Relaxed structures from a DFT study of the reaction O-H* + GaBr3 → O-GaBr2* + HBr (first ligand exchange) on hydroxylated β-Ga2O3(010), with 5.8 terminal OH and 5.8 bridging OH per nm²

They can include metastable forms and reference structures, such as a clean host or a free molecule. Learned potentials proposed many of the starting structures, and made any amorphous part.

A slab (Br2Ga49H31O88), relaxed in r2SCAN+rVV10 with the first 64 atoms held:
170
Lattice="11.595 0 0 -2.9132 11.8541 0 0 0 27.5" pbc="T T F"
H 0.086 2.013 6
H 5.876 2.017 6.003
H 3.481 5.823 6.08
H 9.279 5.826 6.08
H 0.776 6.104 6.14
H 6.575 6.106 6.142
H 3.143 9.469 6.338
H 8.938 9.467 6.337
O 2.661 6.245 6.366
O 8.458 6.245 6.366
O -0.102 5.953 6.536
O 5.697 5.956 6.538
O 2.764 10.25 6.752
O 8.56 10.249 6.75
O -0.211 1.915 6.909
O 5.583 1.913 6.912
H -0.789 7.461 7.334
H 5.008 7.463 7.335
H 4.661 0.448 7.402
H 10.461 0.448 7.402
H -1.98 11.414 7.382
H 3.818 11.414 7.382
H 4.384 3.201 7.571
H 10.173 3.206 7.567
Ga 0.117 4.928 8.009
Ga 5.914 4.929 8.009
Ga 2.827 6.977 7.999
Ga 8.624 6.977 8
O 1.466 0.061 8.066
O 7.262 0.062 8.067
O -1.32 7.886 8.054
O 4.476 7.888 8.054
O 1.3 11.826 8.138
O 7.098 11.827 8.137
O 1.547 3.789 8.156
O 7.344 3.789 8.156
O 4.306 3.982 8.152
O 10.102 3.982 8.155
O 1.374 8.075 8.206
O 7.172 8.075 8.206
Ga 1.709 9.922 8.244
Ga 7.506 9.922 8.244
Ga 1.116 1.959 8.26
Ga 6.912 1.959 8.261
Ga 2.921 4.041 9.534
Ga 8.717 4.042 9.535
Ga 4.236 1.048 9.644
Ga 10.034 1.049 9.644
O 2.686 2.036 9.598
O 8.483 2.036 9.598
O 0.06 5.902 9.586
O 5.857 5.903 9.587
O 2.857 5.961 9.554
O 8.654 5.961 9.554
Ga -0.03 7.827 9.558
Ga 5.768 7.827 9.558
O 0.17 9.834 9.603
O 5.967 9.835 9.604
Ga -1.381 10.825 9.586
Ga 4.416 10.825 9.586
O 2.834 9.941 9.747
O 8.632 9.941 9.747
O 0.026 1.931 9.768
O 5.823 1.93 9.769
O 4.149 3.988 11.046
O -1.284 7.883 11.043
O 1.538 3.854 11.128
O 7.335 3.851 11.135
O 9.939 3.976 11.062
Ga -0.046 4.835 11.068
Ga 5.764 4.851 11.086
Ga 2.9 7.001 11.07
Ga 8.701 7.012 11.061
O 4.507 7.878 11.051
O 1.334 8.013 11.138
O 7.127 8.01 11.135
O 4.276 0.049 11.19
O 10.071 0.046 11.185
Ga 1.328 1.868 11.219
Ga 7.121 1.874 11.22
Ga 1.554 9.995 11.213
Ga 7.345 9.99 11.21
O -1.401 11.813 11.155
O 4.395 11.815 11.156
Ga 2.967 4.049 12.545
O 2.765 2.06 12.646
Ga 8.765 4.05 12.59
O 0.05 5.894 12.574
O 5.833 5.893 12.605
O 2.828 5.976 12.599
O 8.617 5.967 12.571
Ga -0.1 7.815 12.561
Ga 5.676 7.809 12.571
O 0.104 9.802 12.649
O 5.896 9.79 12.64
Ga 4.346 1.072 12.731
Ga 10.144 1.072 12.723
O 0.159 1.936 12.733
O 5.963 1.93 12.745
O 8.566 2.063 12.655
O 2.717 9.928 12.744
O 8.514 9.932 12.737
Ga -1.471 10.806 12.706
Ga 4.328 10.807 12.707
O 4.243 3.997 13.995
O -1.38 7.842 14.013
O 10.019 4.052 14.067
Ga 0.03 4.877 14.087
Ga 5.843 4.867 14.142
Ga 2.847 6.991 14.136
Ga 8.638 6.95 14.108
O 4.431 7.861 14.094
O 7.09 7.946 14.141
O 10.072 0.039 14.238
Ga 7.224 1.888 14.241
O 1.585 3.888 14.163
O 7.418 3.921 14.173
O 1.265 7.948 14.174
Ga 1.456 9.971 14.232
Ga 7.256 9.983 14.221
O 4.283 0.047 14.259
Ga 1.389 1.882 14.254
O -1.435 11.824 14.251
O 4.369 11.816 14.253
Ga 3.143 3.984 15.47
Ga 5.705 7.811 15.507
Ga -0.293 7.882 15.532
O 0.02 1.96 15.65
O 5.83 2.035 15.622
O 2.783 2.148 15.611
O 8.584 2.148 15.612
Ga 8.902 4.02 15.627
O 0.158 5.948 15.641
O 5.651 5.889 15.632
O 0.053 9.719 15.582
O 5.851 9.695 15.552
O 2.745 5.898 15.67
O 8.625 5.954 15.669
O 2.757 9.852 15.73
O 8.55 9.901 15.73
Ga 10.006 1.019 15.815
Ga 4.24 1.051 15.824
Ga -1.4 10.82 15.812
Ga 4.4 10.777 15.796
H 1.792 5.953 15.927
H -0.087 2.773 16.185
H -0.369 5.428 16.324
H 9.134 6.457 16.368
H 6.226 2.327 16.457
H 2.233 10.236 16.467
H 8.011 10.303 16.455
O 10.41 4.088 16.811
O -1.324 7.528 17.022
O 4.185 4.064 17.056
O 4.488 0.037 17.294
O 7.313 11.824 17.267
O 5.776 7.501 17.376
O -1.208 11.56 17.435
O 4.545 11.559 17.407
Ga 5.403 5.565 17.489
H -1.66 8.298 17.489
H 0.892 0.13 17.734
H 10.166 4.127 17.741
H 0.707 11.733 17.706
H 6.444 11.688 17.684
H 3.683 11.819 17.759
H 3.735 3.81 17.871
Br 7.315 4.147 17.949
H 5.5 8.115 18.064
Br 4.333 5.832 19.587

A slab (Br2Ga49H31O88), relaxed in r2SCAN+rVV10 with the first 64 atoms held:
170
Lattice="11.595 0 0 -2.9132 11.8541 0 0 0 27.5" pbc="T T F"
H 0.086 2.013 6
H 5.876 2.017 6.003
H 3.481 5.823 6.08
H 9.279 5.826 6.08
H 0.776 6.104 6.14
H 6.575 6.106 6.142
H 3.143 9.469 6.338
H 8.938 9.467 6.337
O 2.661 6.245 6.365
O 8.458 6.245 6.366
O -0.102 5.953 6.536
O 5.697 5.956 6.537
O 2.764 10.25 6.752
O 8.56 10.249 6.751
O -0.211 1.915 6.909
O 5.583 1.913 6.912
H -0.789 7.461 7.334
H 5.008 7.463 7.335
H 4.661 0.448 7.402
H 10.461 0.448 7.402
H -1.98 11.414 7.382
H 3.818 11.414 7.382
H 4.384 3.201 7.571
H 10.173 3.206 7.567
Ga 0.117 4.928 8.009
Ga 5.914 4.929 8.009
Ga 2.827 6.977 7.999
Ga 8.624 6.977 8
O 1.466 0.061 8.066
O 7.263 0.061 8.067
O -1.32 7.886 8.054
O 4.477 7.888 8.054
O 1.3 11.826 8.139
O 7.098 11.827 8.137
O 1.547 3.789 8.156
O 7.344 3.789 8.156
O 4.306 3.982 8.152
O 10.102 3.982 8.155
O 1.374 8.075 8.207
O 7.172 8.075 8.207
Ga 1.709 9.922 8.244
Ga 7.506 9.922 8.243
Ga 1.116 1.959 8.26
Ga 6.912 1.959 8.261
Ga 2.921 4.041 9.534
Ga 8.717 4.042 9.535
Ga 4.236 1.048 9.645
Ga 10.034 1.049 9.644
O 2.686 2.036 9.598
O 8.483 2.036 9.598
O 0.06 5.902 9.586
O 5.857 5.903 9.587
O 2.857 5.961 9.554
O 8.654 5.961 9.555
Ga -0.029 7.827 9.558
Ga 5.768 7.827 9.558
O 0.17 9.835 9.603
O 5.967 9.835 9.604
Ga -1.381 10.825 9.586
Ga 4.416 10.825 9.586
O 2.834 9.941 9.747
O 8.632 9.941 9.747
O 0.026 1.931 9.768
O 5.823 1.93 9.769
O -1.291 7.886 11.044
O 4.509 7.876 11.041
O 1.544 3.849 11.135
O 7.34 3.852 11.133
O 4.152 3.98 11.052
O 9.946 3.986 11.051
Ga -0.032 4.841 11.073
Ga 5.762 4.845 11.084
Ga 2.897 7.008 11.061
Ga 8.7 7.004 11.074
O 1.327 8.015 11.14
O 7.128 8.009 11.138
O -1.403 11.82 11.148
O 4.273 0.049 11.19
O 10.072 0.049 11.188
Ga 1.332 1.876 11.218
Ga 7.126 1.871 11.216
Ga 1.545 9.992 11.21
Ga 7.341 9.991 11.207
O 4.396 11.815 11.155
Ga 2.997 4.041 12.577
Ga 8.775 4.059 12.564
O 0.045 5.906 12.575
O 5.849 5.885 12.603
O 2.813 5.959 12.571
O 8.622 5.977 12.602
Ga -0.131 7.823 12.576
Ga 5.683 7.8 12.563
O 5.89 9.793 12.646
Ga 4.354 1.053 12.74
Ga 10.154 1.071 12.728
O 0.18 1.918 12.743
O 5.964 1.929 12.743
O 2.783 2.054 12.655
O 8.573 2.065 12.654
O 0.085 9.806 12.652
O 2.697 9.944 12.732
O 8.501 9.935 12.738
Ga -1.485 10.811 12.689
Ga 4.315 10.8 12.704
O 4.285 4.007 14.034
O 10.081 4.005 14.002
O 4.391 7.841 14.002
O -1.414 7.867 14.044
Ga 0.08 4.879 14.087
Ga 2.792 6.979 14.09
Ga 8.599 6.974 14.15
Ga 7.22 1.895 14.225
O 1.635 3.899 14.164
O 7.44 3.929 14.17
Ga 5.868 4.893 14.152
O 7.029 7.936 14.17
O 1.233 7.958 14.161
Ga 1.446 9.969 14.243
Ga 7.225 9.96 14.213
O -1.427 11.82 14.245
O 4.389 11.82 14.241
O 4.295 0.035 14.278
O 10.08 0.037 14.251
Ga 1.436 1.897 14.254
Ga 8.994 3.997 15.516
Ga 5.468 7.868 15.525
O 0.044 1.972 15.638
O 2.82 2.151 15.607
O 8.583 2.157 15.622
Ga 3.182 4.001 15.555
O 0.082 5.942 15.598
O 2.801 5.91 15.599
Ga -0.291 7.843 15.553
O 0.066 9.704 15.619
O 5.875 9.71 15.611
O 2.843 9.835 15.595
O 5.902 2.011 15.684
O 8.637 5.899 15.687
O 5.843 5.963 15.691
O 8.541 9.867 15.7
Ga -1.414 10.743 15.733
Ga 4.278 1.049 15.838
Ga 10.025 1.044 15.803
Ga 4.415 10.815 15.805
H -0.009 2.744 16.231
H -0.365 5.468 16.338
H 3.246 6.388 16.338
H 2.812 9.141 16.273
H 5.342 5.474 16.396
H 9.128 6.385 16.401
H 8.008 10.206 16.449
H 6.445 1.755 16.453
O 10.312 4.032 16.864
O 4.176 7.812 16.889
O -1.347 7.56 17.034
O 4.21 4.324 17.05
O 10.268 0.031 17.287
O 4.391 11.792 17.318
O 4.423 0.218 17.404
O -1.415 11.618 17.357
H 0.617 0.066 17.651
H 4.273 3.62 17.703
H 3.485 11.767 17.675
H 10.03 3.995 17.782
H 4.48 7.803 17.8
H -1.249 8.176 17.768
H 6.522 11.778 17.77
Ga 0.127 11.801 18.513
Br 0.254 9.727 19.535
Br 2.506 1.792 19.788
